We ran PBEsol on hafnium titanium silicide (HfTi3Si8) [Amm2] (+6.75% shear strain between [100] and [010]) and found that its mean density of states in a window of roughly ±0.4 eV centred on E_F is 0.289 states/eV per atom, its strain energy is 29.99 meV atom⁻¹ and its shear stress is 9.785 GPa.
When BaPbNb2O6 [P4/mmm] (P4/mmm order with 67% unlike pairs) is calculated with r2SCAN, the mean density of states in a window of roughly ±0.4 eV centred on E_F is 0.287 states/eV per atom and the energy difference ΔE with respect to the Fm-3m ordered configuration is 2.254 meV atom⁻¹.
We ran AM05 on the Nb-Al compound NbAl5 [P6322] (+1.6% uniaxial strain along [0001], other dimensions held) (remark: doubtful: the average over energy may be far from the value at the Fermi level itself, and can even change the other way) and found that its mean density of states in a window of roughly ±0.4 eV centred on E_F is 0.506 states/eV per atom.
We ran LDA on Ga2NAs [F-43m] and found that its mean density of states in a window of roughly ±0.4 eV centred on E_F is 0.227 states/eV per atom.
We ran PBE on platinum bismuth telluride (PtBiTe) [P213] (+1% biaxial strain in the (001) plane) and found that its mean density of states in a window of roughly ±0.4 eV centred on E_F is 0.465 states/eV per atom, its strain energy is 2.276 meV atom⁻¹ and its direction-averaged in-plane stress σ_ip (positive for tension) is 1.417 GPa.
We ran WC on NbWCN [P3m1] and found that its mean density of states in a window of roughly ±0.4 eV centred on E_F is 0.398 states/eV per atom.
We ran PBEsol on the La-Sn compound LaSn2 [Cmce] and found that its mean density of states in a window of roughly ±0.4 eV centred on E_F is 0.669 states/eV per atom.
When the Ru-Co compound RuCo [R-3m] is calculated with PBE, the mean density of states in a window of roughly ±0.4 eV centred on E_F is 1.391 states/eV per atom and the highest spin magnetic moment among all atomic sites is 1.379 μ_B.
We ran PBEsol on Si8C3Ge5 [Pm] (at 8 GPa) and found that its mean density of states in a window of roughly ±0.4 eV centred on E_F is 0.174 states/eV per atom.
We ran LDA on the Pt-Ni-Cu compound Pt2NiCu9 [P4/mmm] (-2% biaxial strain in the (110) plane) (remark: doubtful) and found that its mean density of states in a window of roughly ±0.4 eV centred on E_F is 0.438 states/eV per atom.
When the Hf-Cr-Al compound Hf3Cr2Al3 [P63/mcm] is calculated with PBEsol, the mean density of states in a window of roughly ±0.4 eV centred on E_F is 0.799 states/eV per atom.
When V7WCN5 [Amm2] (+5.4% shear strain between [100] and [010]) is calculated with LAK, the mean density of states in a window of roughly ±0.4 eV centred on E_F is 0.459 states/eV per atom.
When the La-Ni-Al-Ga compound La2Ni8AlGa [P-6m2] (+2.25% shear strain between [1-100] and [0001]) is calculated with PBE, the mean density of states in a window of roughly ±0.4 eV centred on E_F is 0.672 states/eV per atom.
When the Ga-Sn compound GaSn11 [Cm] is calculated with PBEsol, the mean density of states in a window of roughly ±0.4 eV centred on E_F is 0.464 states/eV per atom.
When ruthenium iridium silicide (Ru2Ir3Si10) [I4/mmm] is calculated with LDA, the mean density of states in a window of roughly ±0.4 eV centred on E_F is 0.459 states/eV per atom.
When Ru6Ir [P-3m1] (+1.6% biaxial strain in the (10-10) plane) is calculated with PBE, the mean density of states in a window of roughly ±0.4 eV centred on E_F is 0.887 states/eV per atom.
We ran r2SCAN on Hf4ZrW3C8 [Cm] (-1.2% biaxial strain in the (001) plane) and found that its mean density of states in a window of roughly ±0.4 eV centred on E_F is 0.243 states/eV per atom.
When Y2CoGa8 [P4/mmm] (-2% uniaxial strain along [001]) is calculated with r2SCAN, the mean density of states in a window of roughly ±0.4 eV centred on E_F is 0.327 states/eV per atom, the strain energy is 3.465 meV atom⁻¹ and the applied uniaxial stress (σ > 0 for tension) is -2.930 GPa.
We ran LDA on E-phase TiNiSi (+1.5% biaxial strain in the (100) plane) and found that its mean density of states in a window of roughly ±0.4 eV centred on E_F is 0.598 states/eV per atom.
We ran PBE on tantalum vanadium oxide (TaV3O8) [Pmmm] (on the lattice of TaNb3O8) and found that its mean density of states in a window of roughly ±0.4 eV centred on E_F is 0.524 states/eV per atom, its near-E_F spin polarization is 90.93 % and its highest spin magnetic moment among all atomic sites is 1.604 μ_B.
When molybdenum tantalum oxide (MoTa3O8) [Cm] (at 6 GPa) is calculated with r2SCAN, the mean density of states in a window of roughly ±0.4 eV centred on E_F is 0.211 states/eV per atom.
When PbSi5C3Ge3 [Pm] is calculated with r2SCAN, the mean density of states in a window of roughly ±0.4 eV centred on E_F is 0.154 states/eV per atom.
When NbW3Se5Te3 [Cm] (+3% biaxial strain in the (100) plane) is calculated with rev-vdW-DF2 (remark: doubtful), the mean density of states in a window of roughly ±0.4 eV centred on E_F is 0.295 states/eV per atom.
We ran rev-vdW-DF2 on NbPtSe4 [P21/m] and found that its mean density of states in a window of roughly ±0.4 eV centred on E_F is 0.414 states/eV per atom.